Within DFT (PBEsol), CoCuSi2 in Pmn21 is found to have a N(E) within ~0.2 eV of E<sub>F</sub> of 0.359 states/eV per atom.
Within MACE-MPA-0 (machine-learned potential), Au4HfS4 in I-42m (remark: without LO-TO splitting) is found to have a highest-frequency Γ mode without LO–TO splitting of 298 cm⁻¹.